DFT results

Q: What does r2SCAN meta-GGA give for CuGe2IrLa (I-4m2, No. 119)?
A: The magnitude of the Ir quadrupole coupling constant is 300 MHz and the highest Ir NQR frequency is 150 MHz.

Q: What does r2SCAN meta-GGA give for Au2Ba8NiZn (P2/m, No. 10)?
A: The magnitude of the Au quadrupole coupling constant is 28.6 MHz, the highest Au NQR frequency is 14.9 MHz and the ηQ(Zn) is 0.67.

Task: estimate the r2SCAN meta-GGA result for AuMnZn2 (I4/mmm, No. 139).
Answer: magnitude of the Au quadrupole coupling constant 113 MHz and highest Au NQR frequency 56.5 MHz

Q: What does r2SCAN meta-GGA give for Hf2IrGa2 (P4/mnc)?
A: The magnitude of the Ir quadrupole coupling constant is 105 MHz and the highest Ir NQR frequency is 52.4 MHz.

Q: What does r2SCAN+rVV10 give for Br5HgLiRb2 (Cmc21, No. 36)?
A: The magnitude of the Hg quadrupole coupling constant is 183 MHz and the highest Hg NQR frequency is 94.7 MHz.

Task: estimate the r2SCAN+rVV10 result for C10H10AuN2O2S8 (P21/c, No. 14).
Answer: magnitude of the Au quadrupole coupling constant 194 MHz and highest Au NQR frequency 103 MHz

Task: estimate the r2SCAN meta-GGA result for Y4RuIr (C2/c).
Answer: magnitude of the Ir quadrupole coupling constant 327 MHz and highest Ir NQR frequency 175 MHz

Q: What does r2SCAN meta-GGA give for AuBaS3Sc (P21/m, No. 11)?
A: The magnitude of the Au quadrupole coupling constant is 279 MHz and the highest Au NQR frequency is 140 MHz.

Task: estimate the r2SCAN meta-GGA result for Al2AuBaGe (I4mm, No. 107).
Answer: magnitude of the Au quadrupole coupling constant 59.8 MHz and highest Au NQR frequency 29.9 MHz

Q: What does r2SCAN meta-GGA give for Cu3IrSr (Cmcm, No. 63)?
A: The magnitude of the Ir quadrupole coupling constant is 159 MHz and the highest Ir NQR frequency is 84.8 MHz.

Task: estimate the r2SCAN+rVV10 result for As2La4Sb (Cmcm, No. 63).
Answer: magnitude of the As quadrupole coupling constant 10.0 MHz and highest As NQR frequency 5.51 MHz

Task: estimate the r2SCAN meta-GGA result for AgH6IrNa2 (P-3m1, No. 164).
Answer: magnitude of the Ir quadrupole coupling constant 239 MHz and highest Ir NQR frequency 119 MHz

Q: What does r2SCAN meta-GGA give for IrSc2Si2 (P4/mbm, No. 127)?
A: The magnitude of the Ir quadrupole coupling constant is 116 MHz, the highest Ir NQR frequency is 57.8 MHz, the principal EFG component Vzz at the Si site is 2.13 ×10²¹ V/m² and the ηQ(Si) is 0.27.

Q: What does r2SCAN+rVV10 give for Mg2HgZn2Se5 (I-4m2)?
A: The magnitude of the Hg quadrupole coupling constant is 76.8 MHz and the highest Hg NQR frequency is 38.4 MHz.

Q: What does r2SCAN meta-GGA give for Ba6NiSr8 (R-3, No. 148)?
A: The magnitude of the Ni quadrupole coupling constant is 2.17 MHz and the highest Ni NQR frequency is 1.09 MHz.

Task: estimate the r2SCAN meta-GGA result for Ca2Ir2Zn3 (C2/m).
Answer: magnitude of the Ir quadrupole coupling constant 460 MHz and highest Ir NQR frequency 240 MHz

Q: What does r2SCAN meta-GGA give for YFeIr (Imma)?
A: The magnitude of the Ir quadrupole coupling constant is 493 MHz and the highest Ir NQR frequency is 253 MHz.

Q: What does r2SCAN meta-GGA give for CuIn5IrLa (Imm2, No. 44)?
A: The magnitude of the Ir quadrupole coupling constant is 30.8 MHz and the highest Ir NQR frequency is 16.9 MHz.

Task: estimate the r2SCAN meta-GGA result for AlGa2Y5 (I4/mcm, No. 140).
Answer: magnitude of the Al quadrupole coupling constant 2.28 MHz and highest Al NQR frequency 0.685 MHz

Task: estimate the r2SCAN meta-GGA result for Ga4Ir2Mn (R-3m, No. 166).
Answer: magnitude of the Ir quadrupole coupling constant 69.8 MHz and highest Ir NQR frequency 34.9 MHz

Q: What does r2SCAN meta-GGA give for GaLaSr (Cmcm, No. 63)?
A: The magnitude of the La quadrupole coupling constant is 42.8 MHz, the highest La NQR frequency is 9.04 MHz, the principal EFG component Vzz at the Ga site is -3.76 ×10²¹ V/m², the ηQ(Ga) is 0.12, the magnitude of the Ga quadrupole coupling constant is 15.5 MHz and the highest Ga NQR frequency is 7.79 MHz.

Q: What does r2SCAN meta-GGA give for Au2Pd15Sr2 (R-3m, No. 166)?
A: The magnitude of the Au quadrupole coupling constant is 113 MHz and the highest Au NQR frequency is 56.4 MHz.

Task: estimate the r2SCAN meta-GGA result for AuC2K (P4/mmm, No. 123).
Answer: magnitude of the Au quadrupole coupling constant 1322 MHz, highest Au NQR frequency 661 MHz, principal EFG component Vzz at the C site -4.44 ×10²¹ V/m² and ηQ(C) 0.00

Q: What does r2SCAN meta-GGA give for BaPtAuAs2 (P4/nmm)?
A: The magnitude of the Au quadrupole coupling constant is 29.9 MHz and the highest Au NQR frequency is 14.9 MHz.